[HSE06+SOC] SiGe (84.375% Ge)/Ge interface, strained to Ge (001): electron barrier from the first layer into the second = -0.0286 eV, hole barrier from the first layer into the second = -0.0992 eV, computed first layer's gap = 0.844 eV, computed second layer's gap = 0.716 eV
[HSE06+SOC] SiGe (40.625% Ge)/SiSn (6.25% Sn) interface, strained to Si₀.₉₃₇₅Sn₀.₀₆₂₅ (001): electron barrier from the first layer into the second = -0.200 eV, hole barrier from the first layer into the second = 0.175 eV, computed first layer's gap = 0.984 eV, computed second layer's gap = 0.959 eV
[HSE06+SOC] Si₀.₃₄₃₇₅Ge₀.₅₃₁₂₅Sn₀.₁₂₅/SiGe (43.75% Ge) interface, strained to Si₀.₅₆₂₅Ge₀.₄₃₇₅ (001): electron barrier from the first layer into the second = -0.0597 eV, hole barrier from the first layer into the second = 0.485 eV, computed first layer's gap = 0.556 eV, computed second layer's gap = 0.981 eV
[HSE06+SOC] InAs/InP interface, strained to InAs (001): electron barrier from the first layer into the second = 0.476 eV, hole barrier from the first layer into the second = 0.233 eV, computed first layer's gap = 0.300 eV, computed second layer's gap = 1.01 eV [expt.: the interface of InP with InAs: conduction band offset = 0.5 eV (InP's edge is the higher)]
[a dielectric-dependent hybrid+SOC] KNbO₃/BiAl₀.₂₅Y₀.₇₅O₃ interface, strained to NdScO₃ (001) (remark: this method failed a lab check: barrier for electrons): electron barrier from the first layer into the second = 1.63 eV
[HSE06+SOC] AlAsSb (6.25% Sb)/GaAsSb (12.5% Sb) interface, strained to GaAs (001): electron barrier from the first layer into the second = -0.0873 eV, hole barrier from the first layer into the second = -0.634 eV, computed first layer's gap = 1.78 eV, computed second layer's gap = 1.06 eV
[HSE06+SOC] InGaAs (31.25% In)/In₀.₁₈₇₅Ga₀.₈₁₂₅As₀.₇₅Sb₀.₂₅ interface, strained to GaAs (001): electron barrier from the first layer into the second = 0.178 eV, hole barrier from the first layer into the second = -0.331 eV, computed first layer's gap = 0.878 eV, computed second layer's gap = 0.726 eV
[HSE06+SOC] Si0.75Ge0.15625Sn0.09375/Si0.875Ge0.125 on Si0.875Sn0.125(001): electron barrier from the first layer into the second = -0.227 eV, hole barrier from the first layer into the second = 0.149 eV, computed second layer's gap = 0.746 eV
[HSE06+SOC] GaAs/GaP interface, strained to AlP (110): electron barrier from the first layer into the second = 0.219 eV, hole barrier from the first layer into the second = 0.746 eV, computed first layer's gap = 1.24 eV, computed second layer's gap = 2.20 eV
[a dielectric-dependent hybrid+SOC] β-AlGaO3/β-Ga2O3 on β-Ga2O3(001): electron barrier from the first layer into the second = -0.863 eV, computed first layer's gap = 6.04 eV, computed second layer's gap = 5.04 eV
[a dielectric-dependent hybrid+SOC] β-Al₁.₂₅In₀.₂₅Ga₀.₅O₃/β-(Al₀.₁₂₅Ga₀.₈₇₅)₂O₃ interface, strained to β-Ga₂O₃ (001): electron barrier from the first layer into the second = -0.473 eV, computed first layer's gap = 5.92 eV, computed second layer's gap = 5.23 eV
[a dielectric-dependent hybrid+SOC] Ba0.5Pb0.5Zr0.5Ti0.5O3/BaTiO3 on BaTiO3(001) (remark: this method failed a lab check: barrier for electrons): electron barrier from the first layer into the second = -0.594 eV
[HSE06+SOC] AlGaN (81.25% Al)/In₀.₂₅Al₀.₁₈₇₅Ga₀.₅₆₂₅N interface, strained to GaN (0001): electron barrier from the first layer into the second = -1.48 eV, computed first layer's gap = 4.67 eV, computed second layer's gap = 2.68 eV
[HSE06+SOC] InGaSb (6.25% In)/In₀.₀₆₂₅Al₀.₀₆₂₅Ga₀.₈₇₅Sb interface, strained to InAs (001): electron barrier from the first layer into the second = 0.0566 eV, hole barrier from the first layer into the second = 0.0285 eV, computed first layer's gap = 0.516 eV, computed second layer's gap = 0.601 eV
[HSE06+SOC] In0.1875Al0.8125N/Al0.25Ga0.75N on GaN(0001): electron barrier from the first layer into the second = -0.0352 eV, computed second layer's gap = 3.68 eV
[HSE06+SOC] MgSTe (56.25% Te)/AlPSb (93.75% Sb) interface, strained to InAs (110) (remark: this method failed a lab check: barrier for electrons): electron barrier from the first layer into the second = 0.0966 eV